Computed values

NbN (niobium mononitride) (Fm-3m), under negative hydrostatic pressure
functional: RPBE
remark: in r2SCAN the structure is unstable, or nearly so, even before it's strained
stress under hydrostatic tension at 12% mean linear strain: 46.0 GPa
stress under hydrostatic tension at 14% mean linear strain: 47.0 GPa
stress under hydrostatic tension at 16% mean linear strain: 47.2 GPa
stress under hydrostatic tension at 18% mean linear strain: 46.6 GPa
stress under hydrostatic tension at 20% mean linear strain: 45.6 GPa

PtAl2 (Fm-3m), fluorite-type structure, in hydrostatic tension
functional: r2SCAN
remark: past the first instability in r2SCAN
stress under hydrostatic tension at 12% mean linear strain: 22.1 GPa
stress under hydrostatic tension at 14% mean linear strain: 22.3 GPa
stress under hydrostatic tension at 16% mean linear strain: 22.1 GPa
stress under hydrostatic tension at 18% mean linear strain: 21.4 GPa